Simulation summary

| Formula | System | Functional | Remark | Vertical emission energy if radiative (hole capture at charge -1) [eV] |
|---|---|---|---|---|
| baddeleyite-type hafnium oxide | oxygen interstitial (Oᵢ), M_tot = 0 μ_B at q = 0, M_tot = 1 μ_B at q = -1 | DD-r2SCAN | a lower electronic state was found; one charge is never the lowest (negative U); the host also self-traps holes; such values missed their lab check | 0.17 |